Compound & System & Functional & Remark & Result \\
\hline
otherwise clean Si(001)-(2×1) with rebonded SB step edges & reaction Cl* + H* → HCl(g) (recombinative desorption) at the two atoms of the upper terrace's last dimer (Si-Cl and Si-H), surface supercell of 4.73 nm² & HSE06-D3(BJ)//r²SCAN+rVV10 & r2SCAN+rVV10 missed its lab check on barriers; a lower path may exist; no saddle was found; other bonds change too; the steps were kept buckled, though a level form with spins is lower in some methods & forward reaction barrier, Ea,fwd 2.78 eV; overall reaction barrier, maximum energy rise from any state to a subsequent state, including product desorption 2.78 eV \\
OH-terminated amorphous SiO2 (4.1 OH/nm²) & reaction O-H* + O-Mo(NtBu)2(NMe2)* → (O)2Mo(NtBu)2* + HNMe2 (later ligand exchange; following O-H* + Mo(NtBu)2(NMe2)2 → O-Mo(NtBu)2(NMe2)* + HNMe2; the grafted Mo is bonded to one O of the surface), surface supercell of 1.45 nm² & rev-vdW-DF2//r²SCAN+rVV10 & r2SCAN+rVV10 missed its lab check on barriers; may be largely strain; one patch of a glass that a learned potential made & forward reaction barrier, Ea,fwd 0.53 eV; Ea,rev (from adsorbed products) 0.49 eV; overall reaction barrier, maximum energy rise from any state to a subsequent state, including product desorption 0.70 eV \\